| crystal | case | functional | remark | result |
|---|---|---|---|---|
| InP (F-43m) with Bi on 3.12% of the P sites (6.1×10²⁰ cm⁻³) | periodic array of neutral dopants, at the undoped r2SCAN+rVV10 lattice, no spin-orbit coupling | TASK on r2SCAN geometries | not checked against measurements | conduction electron group velocity as a fraction of the undoped band's at the filling level for one electron per dopant atom, corrected for folding by the dopant superlattice 1.01; conduction-band spectral weight after unfolding, at the energy one electron per impurity atom would reach 97 %; Bi character of the conduction band at the Fermi level corresponding to one electron per dopant 1.0 %; projected weight of the undoped conduction band on the atom to be replaced, at the level one electron per dopant would reach 1.4 % |
| oxygen-doped InAs (F-43m) with a dopant concentration of 2.8×10²⁰ atoms/cm³ (1.56% of the arsenic replaced) | periodic array of neutral dopants, at the undoped r2SCAN+rVV10 lattice, no spin-orbit coupling | LAK on r2SCAN geometries | not checked against measurements; its carriers are neither clearly free nor bound | conduction electron group velocity as a fraction of the undoped band's at the filling level for one electron per dopant atom, corrected for folding by the dopant superlattice 0.67; conduction-band spectral weight after unfolding, at the energy one electron per impurity atom would reach 81 %; O character of the conduction band at the Fermi level corresponding to one electron per dopant 1.6 %; projected weight of the undoped conduction band on the atom to be replaced, at the level one electron per dopant would reach 0.6 % |
| 4H-SiC (P63mc) with In on 2.78% of the C sites (1.3×10²¹ cm⁻³) | periodic array of neutral dopants, site beside 4 Si (hexagonal), at the undoped r2SCAN lattice, site symmetry 3m, no spin-orbit coupling | TASK on r2SCAN geometries | not checked against measurements; another form is close in energy, and other methods may prefer it | band velocity relative to the undoped band's (corrected for the array's band folding, valence band, at the level that one hole per dopant would reach) 0.91; spectral weight retained by the unfolded valence band at the level one hole per dopant would reach 76 %; share of the band on In (valence band, at the level that one hole per dopant would reach) 0.4 %; share of the band on the replaced atom before doping (valence band, at the level that one hole per dopant would reach) 2.1 % |
| Ge (Fd-3m) with As on 0.781% of the Ge sites (3.4×10²⁰ cm⁻³) | periodic array of neutral dopants, at the undoped r2SCAN lattice, no spin-orbit coupling, conduction band edge taken at L | TASK on r2SCAN geometries | not checked against measurements | relative band velocity at E_F (doped/undoped, with the dopant-array band-folding correction) 1.03; spectral weight of the unfolded band at the Fermi surface 95 %; As band character at E_F 5.1 %; host band weight on the substitution site before doping (at the Fermi surface) 0.8 % |
| magnesium-doped InAs (F-43m) with a dopant concentration of 5.6×10²⁰ atoms/cm³ (3.12% of the indium replaced) | periodic array of neutral dopants, at the undoped r2SCAN+rVV10 lattice, no spin-orbit coupling | TASK on r2SCAN geometries | not checked against measurements | relative band velocity at E_F (doped/undoped, with the dopant-array band-folding correction) 0.97; spectral weight of the unfolded band at the Fermi surface 99 %; Mg band character at E_F 0.3 %; host band weight on the substitution site before doping (at the Fermi surface) 0.8 % |
| aluminum-doped SiGe (F-43m) with a dopant concentration of 7.3×10²⁰ atoms/cm³ (3.12% of the silicon replaced) | ordered alloy, periodic array of neutral dopants, at the undoped r2SCAN lattice, no spin-orbit coupling | TASK on r2SCAN geometries | not checked against measurements | relative band velocity at E_F (doped/undoped, with the dopant-array band-folding correction) 0.98; spectral weight of the unfolded band at the Fermi surface 93 %; Al band character at E_F 2.3 %; host band weight on the substitution site before doping (at the Fermi surface) 1.2 % |
| S-doped ZnO (P63mc, 2.78% of O sites substituted, 1.2×10²¹ cm⁻³) | periodic array of neutral dopants, at the undoped r2SCAN lattice, no spin-orbit coupling | LAK on r2SCAN geometries | not checked against measurements | conduction electron group velocity as a fraction of the undoped band's at the filling level for one electron per dopant atom, corrected for folding by the dopant superlattice 1; conduction-band spectral weight after unfolding, at the energy one electron per impurity atom would reach 97 %; S character of the conduction band at the Fermi level corresponding to one electron per dopant 1.5 %; projected weight of the undoped conduction band on the atom to be replaced, at the level one electron per dopant would reach 1.5 % |
| heavily aluminum-doped 3C-SiC (F-43m, doping concentration 1.8×10²¹ cm⁻³, 3.7% C-site substitution) | periodic array of neutral dopants, at the undoped r2SCAN lattice, no spin-orbit coupling | LAK on r2SCAN geometries | not checked against measurements | band velocity relative to the undoped band's (corrected for the array's band folding, valence band, at the level that one hole per dopant would reach) 0.70; spectral weight retained by the unfolded valence band at the level one hole per dopant would reach 65 %; share of the band on Al (valence band, at the level that one hole per dopant would reach) 1.3 %; share of the band on the replaced atom before doping (valence band, at the level that one hole per dopant would reach) 2.7 % |
| silicon-doped InP (F-43m) with a dopant concentration of 6.1×10²⁰ atoms/cm³ (3.12% of the indium replaced) | periodic array of neutral dopants, at the undoped r2SCAN+rVV10 lattice, no spin-orbit coupling | r²SCAN | not checked against measurements | relative band velocity at E_F (doped/undoped, with the dopant-array band-folding correction) 0.94; spectral weight of the unfolded band at the Fermi surface 91 %; Si band character at E_F 3.2 %; host band weight on the substitution site before doping (at the Fermi surface) 1.9 % |
| Ge-doped InGaZnO4 (R3m, 6.25% of In sites, 7.7×10²⁰ cm⁻³) | crystal with Ga and Zn in separate layers, periodic array of neutral dopants, at the undoped r2SCAN lattice, no spin-orbit coupling | r²SCAN | not checked against measurements | relative band velocity at E_F (doped/undoped, with the dopant-array band-folding correction) 0.99; spectral weight of the unfolded band at the Fermi surface 97 %; Ge band character at E_F 2.5 %; host band weight on the substitution site before doping (at the Fermi surface) 1.8 % |
| SnO2 (P42/mnm) with Si on 3.12% of the Sn sites (8.6×10²⁰ cm⁻³) | periodic array of neutral dopants, at the undoped r2SCAN lattice, no spin-orbit coupling | r²SCAN | not checked against measurements | conduction electron group velocity as a fraction of the undoped band's at the filling level for one electron per dopant atom, corrected for folding by the dopant superlattice 1; conduction-band spectral weight after unfolding, at the energy one electron per impurity atom would reach 99 %; Si character of the conduction band at the Fermi level corresponding to one electron per dopant 0.7 %; projected weight of the undoped conduction band on the atom to be replaced, at the level one electron per dopant would reach 1.7 % |
| 2H-MoSe2:Re (P63/mmc, [Re] = 3.2×10²⁰ cm⁻³, 2% of Mo sites) | bulk layered crystal, periodic array of neutral dopants, at the undoped r2SCAN+rVV10 lattice, no spin-orbit coupling | TASK on r2SCAN+rVV10 geometries | not checked against measurements; its carriers are neither clearly free nor bound | conduction electron group velocity as a fraction of the undoped band's at the filling level for one electron per dopant atom, corrected for folding by the dopant superlattice 0.99; conduction-band spectral weight after unfolding, at the energy one electron per impurity atom would reach 80 %; Re character of the conduction band at the Fermi level corresponding to one electron per dopant 5.7 %; projected weight of the undoped conduction band on the atom to be replaced, at the level one electron per dopant would reach 1.5 % |
| gallium-doped In2O3 (Ia-3) with [Ga_In] = 1.9×10²¹ cm⁻³ (6.25% of that sublattice) | periodic array of neutral dopants, site beside 6 O, at the undoped r2SCAN lattice, site symmetry -3, no spin-orbit coupling | LAK on r2SCAN geometries | not checked against measurements; another form is close in energy, and other methods may prefer it | conduction electron group velocity as a fraction of the undoped band's at the filling level for one electron per dopant atom, corrected for folding by the dopant superlattice 0.99; conduction-band spectral weight after unfolding, at the energy one electron per impurity atom would reach 99 %; Ga character of the conduction band at the Fermi level corresponding to one electron per dopant 2.3 %; projected weight of the undoped conduction band on the atom to be replaced, at the level one electron per dopant would reach 3.5 % |
| heavily doped β-Ga2O3 (C2/m) in which Al occupies 2.5% of the Ga positions (N_Al = 9.5×10²⁰ cm⁻³) | periodic array of neutral dopants, site beside 6 O, at the undoped r2SCAN lattice, site symmetry m, no spin-orbit coupling | r²SCAN | not checked against measurements; another form is close in energy, and other methods may prefer it | conduction electron group velocity as a fraction of the undoped band's at the filling level for one electron per dopant atom, corrected for folding by the dopant superlattice 0.99; conduction-band spectral weight after unfolding, at the energy one electron per impurity atom would reach 100 %; Al character of the conduction band at the Fermi level corresponding to one electron per dopant 0.4 %; projected weight of the undoped conduction band on the atom to be replaced, at the level one electron per dopant would reach 1.3 % |
| Si3Ge (P-4m2) at a substitutional In doping level of 1.5×10²¹/cm³ (12.5% of Ge positions) | ordered alloy, periodic array of neutral dopants, at the undoped r2SCAN lattice, no spin-orbit coupling | LAK on r2SCAN geometries | not checked against measurements; the mass is rough, as the band is strongly mixed | relative band velocity at E_F (doped/undoped, with the dopant-array band-folding correction) 0.98 |
| InGaZnO4 (R3m) with Lu on 6.25% of the Zn sites (7.7×10²⁰ cm⁻³) | crystal with Ga and Zn in separate layers, periodic array of neutral dopants, at the undoped r2SCAN lattice, no spin-orbit coupling | LAK on r2SCAN geometries | not checked against measurements | relative band velocity at E_F (doped/undoped, with the dopant-array band-folding correction) 0.99; spectral weight of the unfolded band at the Fermi surface 99 %; Lu band character at E_F 0.6 %; host band weight on the substitution site before doping (at the Fermi surface) 0.5 % |